DFT results

[r2SCAN+U] brannerite-type zinc metavanadate (space group C2/m): magnetic moment per atom = 0.00 μ_B/atom
[r2SCAN] Ba₂BiAlS₅ (space group Pnma): magnetic moment per atom = 0.00 μ_B/atom